Computed values

Q: What does r2SCAN give for B on Al's site next to Hf on Al's site in wurtzite AlN (P63mc) (charge -1) (remark: such values missed their lab check, which had only other elements; the ground state's spin is unsure)?
A: The initial-state Al 2p core-level shift ΔEB with respect to the perfect crystal for the atom at 2.3 Å from the defect centre is -0.61 eV, the initial-state Al 2p core-level shift ΔEB with respect to the perfect crystal for the atom at 2.7 Å from the defect centre is -0.26 eV, the initial-state Al 2p core-level shift ΔEB with respect to the perfect crystal for the atom at 2.9 Å from the defect centre is -0.30 eV, the initial-state Al 2p BE shift vs. pristine bulk (one atom at 3.4 Å from the defect center, lower-valued of 2 distinct environments there) is -0.40 eV, the initial-state Al 2p core-level shift (CLS, binding-energy scale) from pristine bulk for one atom in the shell 3.4 Å from the defect center, higher in value of the shell's 2 site classes is -0.28 eV and the initial-state Al 2p core-level shift ΔEB with respect to the perfect crystal for the atom at 4.4 Å from the defect centre is -0.96 eV.